Compound; Space group; Case; Method; Result; experiment
A15 Nb3Si; -; +3% biaxial strain in the (001) plane; mBEEF; "electronic DOS in a window of about ±0.2 eV centered on the Fermi energy 1.201 states/eV per atom; ΔE vs. the undeformed cell 28.39 meV atom⁻¹; half-trace of the in-plane stress tensor (compression negative) 9.292 GPa"; -
SiSn; P-6m2, No. 187; at 1.5 GPa; GGA-PBEsol; V/N 26.2 Å³/atom; -
Ru3IrNi2; P3m1, No. 156; -; AM05; electronic DOS in a window of about ±0.2 eV centered on the Fermi energy 1.286 states/eV per atom; -
BeAg2SnTe3Se; P1, No. 1; -; MACE-MPA-0 (machine-learned potential); E_form -0.26 eV/atom; -
CdHg3S4; R3m, No. 160; at 0.5 GPa; GGA-PBEsol; V/N 25.0 Å³/atom; -
CuBiOTe; P4/nmm, No. 129; +1.5% uniaxial strain along [100]; r²SCAN; V/N 19.7 Å³/atom; -
In4AlP4Sb; Imm2, No. 44; -0.75% uniaxial strain along [010]; GGA-PBEsol; softest optical mode frequency at q = 0 (negative if unstable) 34.02 1/cm; -
CsNaZn2Sb2; P-3m1, No. 164; -; r²SCAN; "calculated density 4.753 g/cm3; average nearest-neighbor distance 2.960 Å; unit-cell edge length a 4.521 Å; lattice parameter c 10.46 Å; average nearest-neighbor distance at the 7-coordinate Zn site 3.131 Å"; -
ScGaF6; Fm-3m, No. 225; -; G0W0+BSE; "Eb (lowest direct exciton) 2.883 eV; lowest bright exciton energy 9.416 eV; refractive index n at 589 nm with electron-hole interaction 1.444"; -
CaO2; Cmcm; +1.5% biaxial strain in the (001) plane; HSE; "longest Ca bond length in the first coordination shell 2.427 Å; perpendicular strain ε⊥ along the (001) normal -0.662 %"; -
fluorite-type NiSi2; -; +1.5% biaxial strain in the (110) plane; GGA-PBEsol; "electronic DOS in a window of about ±0.2 eV centered on the Fermi energy 0.305 states/eV per atom; average Fermi velocity 6.546 10⁵ m/s; ΔE vs. the undeformed cell 4.267 meV atom⁻¹; half-trace of the in-plane stress tensor (compression negative) 3.525 GPa"; -
ZrW2Si2; P4/mbm, No. 127; -; PET-OMAD-S (machine-learned potential); V/N 15.4 Å³/atom; -
InAlN2; P3m1, No. 156; -1% biaxial strain in the (11-20) plane; OFR2; computed min. direct gap 0.989 eV; Al0.5In0.5N (alloy, wurtzite, P63mc): optical gap 2.56 eV (film, sputtered on sapphire, degenerate n-type 10^20-10^21 cm-3, Burstein-Moss shifted)
Sn6SiO8; F-43m; at 5 GPa; HSE; softest optical mode frequency at q = 0 (negative if unstable) -78.95 1/cm; -
Ti4PdPt3Ge4; P-43m, No. 215; -; GGA-PBEsol; electron band mass 0.54 m0; -
Sb4Se3; Pnma, No. 62; -; HSE06+D3(BJ); computed energy band gap 1.85 eV; -